Computed values

corundum V2O3 (R-3c) by r2SCAN → density of states within about 0.2 eV of the Fermi level 0.500 states/eV per atom, spin polarisation near the Fermi level 100 %, largest spin moment on one atom 1.660 μB; vs experiment: ordered moment 1.2 μB (for V)
stannite-type Cu2CdSiTe4 by DD-r²SCANH → theoretical band gap 1.23 eV
orthorhombic AlBN2 (Pmc21), (100)-plane biaxial strain: -3.6% by RS-DDH → theoretical smallest direct gap 6.252 eV
tetragonal ordered Sc0.2Al0.8N (I4/m) by RPA@r²SCAN → formation energy -1.50 eV per atom
Sr4O2SBr2 (C2/m) by PBEsol → electron effective mass 0.35 electron masses
AlB2-type HfB2 (P6/mmm), +1.5% strain applied along the [11-20] axis by r2SCAN → lattice constant a 3.146 Å, lattice constant c 3.467 Å, density 11.09 g/cm³, mean distance to the nearest neighbour 2.040 Å, shortest distance from B to its first shell of neighbours 1.807 Å, longest distance from B to its first shell of neighbours 1.832 Å; vs experiment: unstrained HfB2 (hexagonal, P6/mmm): a = 3.141 Å, density 11.19 g/cm³ (theoretical density)
tetragonal Ba2SeH2 (I4/mmm) by HSE06+BSE → refractive index at 589 nm with excitons 2.503
tetragonal Mg2ScPd3 (P4/mmm), +3% strain applied along the [110] axis by r²SCAN+SOC → volume 16.7 Å³ per atom